Simulation summary

Formula, Case, Theory, Remark, Result
clean Ru(0001), "reaction C3H8ClSi* + H2O → SiMe3Cl + OH* at a full inhibitor layer of chlorotrimethylsilane (bound by SiMe3Cl → SiC3H8Cl* + ½ H2; 2.5 per nm²), 1.57 nm² slab cell, gas phase at 10 Pa", transition-state theory on optB88-vdW//r2SCAN+rVV10, r2SCAN+rVV10 missed its lab check on layers' densities and losses; a barrierless path may exist; a higher saddle may lie on the way; includes a rearrangement of the surface; other bonds change too; some of the layer's molecules broke further as it was packed; the loss may only thin the layer, "log10 of the net turnover frequency in s⁻¹ at 150 °C, neglecting competing reactions 1.2; log10 of the net turnover frequency in s⁻¹ at 250 °C, neglecting competing reactions 1.1; log10 of the net turnover frequency in s⁻¹ at 350 °C, neglecting competing reactions 1.1; log10 of the net turnover frequency in s⁻¹ at 450 °C, neglecting competing reactions 1.1"
clean Cu(111), "reaction Ru(EtCp)2 → C14H17Ru* + H* (by C-H scission; Ru(EtCp)2 = bis(ethylcyclopentadienyl)ruthenium) at a full inhibitor layer of butyl(dimethylamino)dimethylsilane (bound by SiMe2(nBu)(NMe2) → SiC8H20N* + ½ H2; 1.3 per nm²), less one molecule per cell,, 1.48 nm² slab cell, gas phase at 10 Pa", transition-state theory on r2SCAN+rVV10, "not checked against measurements; an unconfirmed saddle; assumes that the H is carried off; the inhibitors move aside, over an unknown barrier; with estimated vibrations", "log10 of the net turnover frequency in s⁻¹ at 150 °C, neglecting competing reactions -4.4; log10 of the net turnover frequency in s⁻¹ at 250 °C, neglecting competing reactions -3.7; log10 of the net turnover frequency in s⁻¹ at 350 °C, neglecting competing reactions -3.1"
pristine (100) surface of TiN, "reaction Si2Cl6 → Si(SiCl3)Cl2* + Cl* at a full inhibitor layer of butanethiol (bound by BuSH → C4H9S* + ½ H2; 5.6 per nm²), 1.78 nm² slab cell, gas phase at 10 Pa", transition-state theory on rev-vdW-DF2//r2SCAN+rVV10, "not checked against measurements; from a constrained structure, not a true saddle; the final products' energy is unknown; the reference layer relaxed to a lower form; with estimated vibrations", "log10 of the net turnover frequency in s⁻¹ at 250 °C, neglecting competing reactions -35.5; log10 of the net turnover frequency in s⁻¹ at 400 °C, neglecting competing reactions -27.9; log10 of the net turnover frequency in s⁻¹ at 550 °C, neglecting competing reactions -23.0"
clean W(110), "reaction Hf(MeCp)2Me2 → Hf(MeCp)Me2* + MeCp* (Hf(MeCp)2Me2 = dimethylbis(methylcyclopentadienyl)hafnium) at a full inhibitor layer of acetylacetone (enol) (bound by Hacac → C5H7O2* + ½ H2; 2.7 per nm²), 1.48 nm² slab cell, gas phase at 10 Pa", transition-state theory on r2SCAN+rVV10, "not checked against measurements; from a constrained structure, not a true saddle; the final products' energy is unknown; the inhibitors move aside, over an unknown barrier; with estimated vibrations", "log10 of the net turnover frequency in s⁻¹ at 150 °C, neglecting competing reactions -80.9; log10 of the net turnover frequency in s⁻¹ at 250 °C, neglecting competing reactions -66.1; log10 of the net turnover frequency in s⁻¹ at 350 °C, neglecting competing reactions -55.9"